Computed values

ordered Mg0.5Zn0.5Se [P-4m2, no. 115], As_i center, alloy with ordered site occupancies
functional: r2SCAN+rVV10 with HSE06 band edges
remark: a lower state may be missing; the guest may have taken a host atom's site; an unsure finite-size correction; a charge may not be stable; the host's gap may be too narrow
(+3/+2) thermodynamic transition level above the valence band edge: 0.48 eV
(+3/+2) thermodynamic transition level below the conduction band edge: 2.47 eV

tetragonal BaTiO3 [P4mm, no. 99], Li_Ti center
functional: DFT-HSE06
remark: the perfect host is probably unstable at 0 K; the carriers may be the host's own; a charge may not be stable; the host's gap is unsure
(+1/0) thermodynamic transition level above the valence band edge: 0.43 eV
(+1/0) thermodynamic transition level below the conduction band edge: 2.92 eV

4H-SiC [P63mc], N on C's site next to interstitial N, in its lowest form at each charge
functional: DFT-HSE06
remark: its two charges lie on unlike sites or axes; not checked against measurements
(+1/0) thermodynamic transition level above the valence band edge: 0.76 eV
pressure coefficient of the (+1/0) transition level relative to the valence band maximum: 5 meV/GPa
pressure coefficient of E_C − ε(+1/0): -3 meV/GPa

ordered Hf0.5Zr0.5O2 [Cmmm, no. 65], Si_O center, occupying the 4g lattice site, which has 1 hafnium and 2 zirconium nearest neighbours at 2.10 Å on average
functional: G₀W₀@r2SCAN + r2SCAN relaxation energies
remark: a charge may not be stable; the host's gap may be too narrow; not converged with the cell's size; not checked against measurements
(-3/-4) thermodynamic transition level above the valence band edge: 4.95 eV

isolated Y atom dissolved interstitially in an amorphous Si-rich SiN:H dielectric (H atomic fraction 13%), lowest-energy site per supercell, averaged over supercells
functional: HSE06 on r2SCAN geometries
remark: not checked against measurements; the glass is a bond-switching model; a charge between them is left out, as it didn't stay on the guest
(+3/+1) thermodynamic transition level above the valence band edge: 0.51 eV

ordered Mg0.125Zn0.875Se [F-43m, no. 216], Ba_Zn center, ordered compound, not a random alloy, Wyckoff site 4b, 4 × Se at d_avg = 2.47 Å
functional: DD-RSH-CAM
(+1/0) thermodynamic transition level above the valence band edge: 0.40 eV
(+1/0) thermodynamic transition level below the conduction band edge: 2.80 eV

zinc-blende Si0.5Ge0.5, V_Si–P_Ge complex, ordered-alloy cell, N↑ − N↓ equivalent to 2 μB with defect charge -1 and 1 μB with defect charge -2
functional: DFT-HSE06
remark: the spin is unsure
(-1/-2) thermodynamic transition level above the valence band edge: 0.86 eV
(-1/-2) thermodynamic transition level below the conduction band edge: 0.23 eV

α-Ga2O3 [R-3c, no. 167], Ce_Ga center
functional: DFT-HSE06
remark: less sure for a partly filled d or f shell; the host's gap may be too narrow; not checked against measurements
(+1/0) thermodynamic transition level above the valence band edge: 3.44 eV
(+1/0) thermodynamic transition level below the conduction band edge: 1.19 eV

HfSiO4 [I41/amd, no. 141], Y_Hf–Y_Hf complex, minimum-energy configuration at every charge state
functional: DD-r2SCAN
remark: not checked against measurements
(0/-1) thermodynamic transition level above the valence band edge: 1.27 eV
pressure coefficient of the (0/-1) transition level relative to the valence band maximum: -3 meV/GPa
pressure coefficient of E_C − ε(0/-1): 27 meV/GPa

bixbyite In2O3 [Ia-3], Na on In's site, on the In site with 6 O neighbours at a mean 2.18 Å, net spin 1 μB at charge -1 and 0 μB at charge -2
functional: DFT-r2SCAN
remark: one charge is never the lowest (negative U); this method missed its lab check
(-1/-2) thermodynamic transition level above the valence band edge: 0.57 eV
(-1/-2) thermodynamic transition level below the conduction band edge: 1.10 eV

zinc-blende CdTe [F-43m], Rh on Cd's site
functional: r2SCAN+rVV10 with HSE06 band edges
remark: spin-orbit coupling matters here, and is left out; less sure for a partly filled d or f shell; a charge may not be stable
(+2/+1) thermodynamic transition level above the valence band edge: 0.02 eV
(+2/+1) thermodynamic transition level below the conduction band edge: 1.55 eV

Al7BN8 [Cm, no. 8], Pt_B center, alloy with ordered site occupancies
functional: r2SCAN with HSE06 band edges
remark: spin-orbit coupling matters here, and is left out; less sure for a partly filled d or f shell; the host's gap may be too narrow
(+2/+1) thermodynamic transition level above the valence band edge: 0.60 eV
(+2/+1) thermodynamic transition level below the conduction band edge: 4.48 eV
(+1/0) thermodynamic transition level above the valence band edge: 1.60 eV
(+1/0) thermodynamic transition level below the conduction band edge: 3.49 eV
(0/-1) thermodynamic transition level above the valence band edge: 2.47 eV
(0/-1) thermodynamic transition level below the conduction band edge: 2.61 eV

rock-salt MgO, Fe_Mg center, μ_tot(q = +2) = 4 μB, μ_tot(q = +1) = 5 μB
functional: DD-r2SCAN
(+2/+1) thermodynamic transition level above the valence band edge: 0.64 eV
(+2/+1) thermodynamic transition level below the conduction band edge: 7.99 eV
expt.: MgO (Fm-3m): defect level below the conduction band = 3.31 eV (for Fe, donor, Fe2+ to Fe3+ on Mg site, thermal ionisation, bulk), defect level below the conduction band = 3.31 eV (for Fe, donor, Fe2+/Fe3+ on Mg site, thermal ionisation, bulk)

Pd adatom defect in free-standing monolayer GaS
functional: rev-vdW-DF2
remark: such values missed their lab check
(+1/0) thermodynamic transition level above the valence band edge: 0.02 eV
(+1/0) thermodynamic transition level below the conduction band edge: 2.41 eV
(+1/0) transition level referenced to vacuum: -6.42 eV

sellaite (MgF2), Bi_Mg center
functional: DD-RSH-CAM
remark: spin-orbit coupling matters here, and is left out; a charge may not be stable; the host's gap may be too wide
(-1/-2) thermodynamic transition level above the valence band edge: 12.16 eV
(-1/-2) thermodynamic transition level below the conduction band edge: 2.06 eV
(-2/-3) thermodynamic transition level above the valence band edge: 12.37 eV
(-2/-3) thermodynamic transition level below the conduction band edge: 1.84 eV

InGaZnO4 [P2/m, no. 10], Zn_Ga–Sn_In complex, cation-ordered model, 6-fold O-coordinated In site, mean neighbour distance 2.19 Å, spin moment 1 μB at charge +1 and 0 μB at charge 0
functional: DFT-HSE06
(+1/0) thermodynamic transition level above the valence band edge: 0.38 eV
(+1/0) thermodynamic transition level below the conduction band edge: 2.64 eV

Zn on Se's site in free-standing monolayer 2H-WSe2
functional: r2SCAN+rVV10
remark: such values missed their lab check
(+1/0) thermodynamic transition level above the valence band edge: 0.08 eV
(+1/0) thermodynamic transition level below the conduction band edge: 1.62 eV
(+1/0) transition level referenced to vacuum: -5.26 eV
(0/-1) thermodynamic transition level above the valence band edge: 1.28 eV
(0/-1) thermodynamic transition level below the conduction band edge: 0.42 eV
(0/-1) transition level referenced to vacuum: -4.07 eV

ordered Mg0.5Zn0.5O [Pmc21, no. 26], Ir_Mg center, alloy with ordered site occupancies
functional: G₀W₀@r2SCAN + r2SCAN relaxation energies
remark: spin-orbit coupling matters here, and is left out; less sure for a partly filled d or f shell; an unsure finite-size correction; the host's gap may be too narrow; not converged with the cell's size; not checked against measurements
(+3/+2) thermodynamic transition level above the valence band edge: 1.25 eV

interstitial Rh in amorphous Ge2As3Se5, lowest-energy site per supercell, averaged over supercells
functional: r2SCAN+rVV10 on r2SCAN geometries
remark: not checked against measurements; a learned potential made the glass; the guest binds to a flaw of the glass in some cells
(+1/-1) thermodynamic transition level above the valence band edge: 0.63 eV

rock-salt PbSe [Fm-3m], interstitial Mg
functional: HSE06 + a hydrogenic model with r2SCAN's band mass
remark: a lower state may be missing; spin-orbit coupling matters here, and is left out; this method missed its lab check
(+2/+1) thermodynamic transition level above the valence band edge: 0.72 eV
(+2/+1) thermodynamic transition level below the conduction band edge: 0.00 eV
(+1/0) thermodynamic transition level above the valence band edge: 0.72 eV
(+1/0) thermodynamic transition level below the conduction band edge: 0.00 eV

interstitial Ni in amorphous ZrSiO4, lowest-energy site per supercell, averaged over supercells
functional: PBEsol on r2SCAN geometries
remark: not checked against measurements; a learned potential made the glass
(+2/+1) thermodynamic transition level above the valence band edge: 1.73 eV
(+1/0) thermodynamic transition level above the valence band edge: 2.37 eV

diamond cubic Si [Fd-3m, no. 227], F_i–Sn_Si complex, spin magnetic moments of 0 and 1 μB in charge states +1 and 0, respectively, metastable in charge state +1
functional: HISS
remark: it has rearranged away from the named sites; one charge is never the lowest (negative U); the pair isn't bound at some charges; this method missed its lab check
(+1/0) thermodynamic transition level above the valence band edge: 1.25 eV
(+1/0) thermodynamic transition level below the conduction band edge: 0.17 eV

ordered ZnSe0.25S0.75 [P-43m, no. 215], Ag_i center, alloy with ordered site occupancies
functional: r2SCAN with HSE06 band edges
remark: a lower state may be missing; less sure for a partly filled d or f shell; the host's gap may be too narrow
(+1/-1) thermodynamic transition level above the valence band edge: 2.87 eV
(+1/-1) thermodynamic transition level below the conduction band edge: 0.17 eV

polar orthorhombic HfO2 [Pca21, no. 29], W_Hf center, μ_tot(q = -3) = 1 μB, μ_tot(q = -4) = 0 μB
functional: DFT-r2SCAN
remark: this method missed its lab check
(-3/-4) thermodynamic transition level above the valence band edge: 4.60 eV
(-3/-4) thermodynamic transition level below the conduction band edge: 0.33 eV

zinc-blende AlAs [F-43m], vacancy of As, net spin 0 μB at charge +3 and 1 μB at charge +2
functional: DD-r2SCAN
remark: one charge is never the lowest (negative U)
(+3/+2) thermodynamic transition level above the valence band edge: 0.48 eV
(+3/+2) thermodynamic transition level below the conduction band edge: 1.87 eV

Si2N2O [Cmc21], Cr on Si's site, net spin 3 μB at charge -1 and 4 μB at charge -2
functional: DD-r2SCAN
(-1/-2) thermodynamic transition level above the valence band edge: 5.86 eV
(-1/-2) thermodynamic transition level below the conduction band edge: 2.18 eV

substitutional Hf on the B site (Hf_B) in freestanding monolayer h-BN
functional: DFT-HSE06
remark: depends on the cell's size; the electrons may not be bound; such values missed their lab check
(0/-1) thermodynamic transition level above the valence band edge: 5.70 eV
(0/-1) transition level referenced to vacuum: -0.87 eV

ordered GeSe0.75S0.25 [P-1, no. 2], Ru_i center, alloy with ordered site occupancies
functional: DD-RSH-CAM
remark: a lower state may be missing; less sure for a partly filled d or f shell; a charge may not be stable; this method missed its lab check
(-1/-2) thermodynamic transition level above the valence band edge: 0.93 eV
(-1/-2) thermodynamic transition level below the conduction band edge: 0.48 eV

alpha-quartz SiO2 [P3221], S on O's site next to interstitial O, in its lowest form at each charge
functional: DFT-r2SCAN
remark: not checked against measurements
(0/-2) thermodynamic transition level above the valence band edge: 4.30 eV
pressure coefficient of the (0/-2) transition level relative to the valence band maximum: 47 meV/GPa
pressure coefficient of E_C − ε(0/-2): 46 meV/GPa

BiSbTe3 [P2/m, no. 10], Ta_i center, alloy with ordered site occupancies
functional: DFT-HSE06
remark: an unsure finite-size correction; a lower state may be missing; spin-orbit coupling matters here, and is left out; less sure for a partly filled d or f shell; a charge may not be stable; this method missed its lab check
(+5/+3) thermodynamic transition level above the valence band edge: 0.15 eV
(+5/+3) thermodynamic transition level below the conduction band edge: 0.49 eV
(+3/+2) thermodynamic transition level above the valence band edge: 0.39 eV
(+3/+2) thermodynamic transition level below the conduction band edge: 0.24 eV
(+2/+1) thermodynamic transition level above the valence band edge: 0.44 eV
(+2/+1) thermodynamic transition level below the conduction band edge: 0.20 eV

Si2CN4 [Aea2, no. 41], Bi_C center
functional: r2SCAN with HSE06 band edges
remark: spin-orbit coupling matters here, and is left out; an unsure finite-size correction; the carriers may be the host's own; a charge may not be stable; the host's gap may be too narrow; this method missed its lab check
(-2/-3) thermodynamic transition level above the valence band edge: 5.14 eV
(-2/-3) thermodynamic transition level below the conduction band edge: 0.63 eV

W interstitial defect in hydrogenated a-C with 36 at.% H, lowest-energy site per supercell, averaged over supercells
functional: PBEsol on r2SCAN geometries
remark: not checked against measurements; the glass is a bond-switching model; an electronic state is unsure; inside a band
(+2/+1) thermodynamic transition level above the valence band edge: -1.17 eV